First-principles data

## Mg3Sc4Rh (space group P4/mmm, #123)
SOGGA11 results
remark: doubtful
magnetic moment per atom: 0.0 μ_B/atom

## LaCoP (space group I41md), +1.6% biaxial strain in the (001) plane
HSE06 results
atomic volume: 19 Å³/atom

## Zr2AlSiGe (space group Imm2, #44)
PET-OMat-S (machine-learned potential) results
wavenumber of the lowest-lying optical phonon at the Brillouin zone centre (negative if imaginary): 90.53 cm⁻¹

## GeSiC2 (space group P-4m2, #115), +3% (001) biaxial strain
RS-DDH results
calculated energy gap: 2.5 eV

## Mg2Hg3Zn3Te8 (space group P3m1, #156)
HSE06 results
atomic volume: 33 Å³/atom

## TaSi (space group Cmcm, #63)
LDA results
wavenumber of the lowest-lying optical phonon at the Brillouin zone centre (negative if imaginary): 139.1 cm⁻¹

## SrAlGaS2Se2 (space group Ama2)
PET-OMat-S (machine-learned potential) results
incompressibility: 32 GPa

## Ba4HfSnO8 (space group Cmmm, #65)
PET-MAD-S 1.6 (machine-learned potential) results
isotropic shear modulus μ (Hill approximation): 62.21 GPa
polycrystalline Young's modulus (Hill): 157.4 GPa
maximum zone-centre vibrational frequency of the computational cell: 759.9 cm⁻¹
energy of mixing ΔE_mix (reference states: Ba2SnO4 and Ba2HfO4, both in space group I4/mmm): -6.667 meV per atom
Poisson's ratio ν_H in the Hill approximation: 0.265
polycrystalline longitudinal sound velocity: 5.278 km s⁻¹